Computed values

Formula  Symmetry  System  Functional  Remark  Result
Pca2_1 ZrO₂ (100) slab in vacuum (8 cation layers)  -  polar c axis, coverage of 2 H₂O per 26 Å² on each face  r²SCAN+rVV10  not checked against measurements; sensitive to the arrangement of H; the k-mesh can miss a band edge  χ (bulk CBM, two-surface average) 1.92 eV
α-quartz SiO2(0001) with 9.7 F per nm²  -  etch step (*O)2SiF2 + FNO(g) → (*O)SiF3 + *ONO (FNO breaking the Si-O back bond), 1.44 nm² cell  r²SCAN+rVV10  this method missed its lab check on barriers; a lower path may exist  forward barrier from the adsorbed state 0.64 eV; relative TS energy (separated reactants = 0) 0.39 eV; reverse barrier 0.27 eV; overall activation barrier ΔE‡ (largest uphill difference between any state and a subsequent one) 0.64 eV
non-crystalline In–Ga–Zn oxide with [In]:[Ga]:[Zn] = 2:1:2  -  In atom (bonded to 4 O and 1 H; to 5 O without the defect; 1.95 Å from the defect) at an O vacancy holding one H (charge +1; as H on metal; the missing O was bonded to 3 In and 1 Zn; nearest metals Zn at 1.8 Å, In at 2.2 Å, In at 2.4 Å, In at 2.6 Å and In at 3.2 Å)  HSE06 on r²SCAN geometries  such values missed their lab check, which had only other elements; a learned potential made the glass  ¹¹⁵In nuclear quadrupole coupling constant (C_Q) 284 MHz
SiC  F-43m  S on C's site at the antiphase boundary on (110), after sliding sideways from the ideal structure, charge 0  r²SCAN  not checked against measurements; the reference site may not be converged; the charge may not stay on the guest  E_seg at the site nearest the fault plane, negative for binding -0.394 eV